First-principles data

We ran HSE06@PBE on the (010) surface of BaGa2As2 (P21/c) (14.8 Å film) and found that its ionisation energy is 3.82 eV.
When a neutral H interstitial defect in AlBN2 (P3m1, No. 156) (under -1% of biaxial strain in the (0001) plane, 36-atom cell, from the pure elements) is calculated with MACE-MPA-0 (machine-learned potential), the defect formation energy is 0.64 eV.
In experiments on SnO (P4/nmm), the electron affinity is 3.8 eV (printed film about 4 nm thick, UPS). We ran hybrid DFT (HSE06) on a sheet of SnO (Pmn21) (1 layer) and found that its E_vac − E_CBM is 2.60 eV.
When a nanosheet of ZrS2 (P-3m1, No. 164) (3 layers) is calculated with DFT (r2SCAN), the E_vac − E_CBM is 5.41 eV.
We ran HSE03 on a (010) slab of SnGeO4 (P21/c, No. 14) (9.3 Å film) and found that its calculated VBM–CBM gap is 3.12 eV.
We ran DFT (r2SCAN) on TiMoAl6 (C2/m, No. 12) and found that its lattice constant a is 9.233 Å, its unit cell dimension b is 3.776 Å and its cell length c is 7.623 Å.
We ran r2SCAN+SOC on a Sb-for-Si substitution (site 2 of 6) in SnGeSi3 (R3m, No. 160) (1 in 18) and found that its D(E) averaged from about 0.4 eV below to about 0.4 eV above E_F is 0.129 states/eV per atom.
When a neutral O interstitial in Ge3SiO8 (Cmmm) (24-atom cell, from the pure elements) is calculated with revPBE+D3(BJ) (remark: doubtful: it includes the strain energy of another functional's geometry), the defect formation energy is 3.54 eV.
When the (110) surface of rock-salt RbBr (Fm-3m) (19.4 Å film) is calculated with PBE+D3, the ionisation energy is 5.47 eV.
Experimentally, MgO (Fm-3m) has an ionisation energy of 6.7 eV (MIES). We ran SCAN on a (001) slab of rock-salt MgO (6.3 Å film) and found that its ionisation energy is 5.50 eV.
When Co3NiSi8 (Cmmm) is calculated with DFT (PBE), the lattice constant a is 7.585 Å, the unit cell dimension b is 10.75 Å and the cell length c is 3.796 Å.
Experimentally, Fe (α (bcc), Im-3m) has a mean surface energy of 2.2 J/m². When the (110) surface of bcc Fe (Im-3m) (9.8 Å film) is calculated with MACE-MPA-0 (machine-learned potential), the E_surf is 2.34 J/m^2.
We ran GFN1-xTB (tight binding) on Si4Ge2CSn (Pm, No. 6) and found that its D(E) averaged from about 0.4 eV below to about 0.4 eV above E_F is 0.173 states/eV per atom and its maximum zone-centre phonon frequency ω_max of the modelled cell is 718.0 cm-1.
When a (10-10) slab of Hf3As2S3 (P-62m, No. 189) (12.4 Å film) is calculated with PW91 (remark: doubtful), the D(E) averaged from about 0.2 eV below to about 0.2 eV above E_F is 0.123 states/eV per atom.
We ran MACE-MPA-0 (machine-learned potential) on Pb substituting for Sc in ScGaAlInO6 (R3) (1 in 4) and found that its substitution energy is 7.06 eV.
When a nanosheet of rhombohedral Bi2Se3 (3 layers) is calculated with PBE+D3(BJ), the electron effective mass is 0.10 m_e.
We ran r2SCAN+rVV10 on a (110) slab of GeSiO4 (I41md, No. 109) (4.3 Å film) and found that its E_surf is 1.39 J/m^2.
We ran PBE+D3(BJ) on Ti2WMoS8 (Pmm2, No. 25) (remark: doubtful) and found that its unit cell dimension b is 11.81 Å.
When RbK5F6 (C2/m) is calculated with DFT (PBEsol), the ΔE_f is -2.70 eV per atom.
When a (110) slab of L10-ordered MnGa (15.3 Å film) is calculated with revPBE, the net spin moment is 1.38 μ_B/atom.
When a Sb-for-Si substitution in Cd2GeSiO6 (R3, No. 146) (1 in 4) is calculated with WC (remark: doubtful: it includes the strain energy of another functional's geometry), the substitution energy is 5.41 eV.
When a neutral vacant O site in Ba2LaTaO6 (R-3, No. 148) (30-atom cell, from the pure elements) is calculated with DFT (PBEsol), the defect formation energy is 6.44 eV.
When ScBr2Cl (Pm) is calculated with DFT (PBEsol), the static ε_r is 6.8.
When the (11-20) surface of TiMoN2 (P-6m2) (7.1 Å film) is calculated with PET-OMAD-S (machine-learned potential), the E_surf is 2.80 J/m^2.
When CdZrCSe (P3m1, No. 156) is calculated with hybrid DFT (HSE06), the calculated largest E_g near the Fermi energy is 1.581 eV and the calculated gap between the highest occupied and lowest unoccupied levels is 1.581 eV.
We ran rev-vdW-DF2 on a sheet of PbSn2O3 (Pmmn) (2 layers) and found that its ionisation energy is 4.67 eV.
When In3P2As (P3m1, No. 156) is calculated with DFT (PBEsol), the lattice constant a is 4.204 Å and the cell length c is 10.29 Å.
When a nanosheet of Ge2SeTe (P21/m, No. 11) (1 layer) is calculated with LDA+SOC, the calculated lowest direct bandgap is 0.625 eV.
We ran DFT (PBE) on a (110) slab of SnGeSSe (Pmc21, No. 26) (14.6 Å film) and found that its ionisation energy is 4.69 eV.
We ran DFT (PBEsol) on a Cl-for-N substitution (next to 6 Ti) in Ti3CrN4 (P4/mmm, No. 123) (1 in 16) and found that its substitution energy is 3.89 eV.
We ran DFT (PBE) on a N-for-S substitution (site 2 of 5) in Hg2Zn3S5 (Cm, No. 8) (1 in 15) (remark: doubtful: it includes the strain energy of another functional's geometry) and found that its substitution energy is 2.86 eV.
When In substituting for Zn (site 1 of 5) in MgZn5S3Se3 (P3m1) (1 in 15) is calculated with DFT (PBEsol), the substitution energy is 1.69 eV.